Calculated properties

Compound; Symmetry; Case; Method; Remark; Surface formation energy [J m⁻²]
BiScO3 (010) surface; P2_1/c; film thickness 11.1 Å; DFT-r2SCAN; -; 1.0
V2CGe; P63/mmc; (11-20) surface, 5.9 Å film; DFT-r2SCAN; -; 2.5
InAg (100) surface; P2_1/m; film thickness 6.5 Å; DFT (LDA); doubtful: it includes the strain energy of another functional's geometry; 0.8
Mn3TaTi2 (110) surface; P4/mmm; film thickness 8.4 Å; DFT-PBEsol; -; 2.9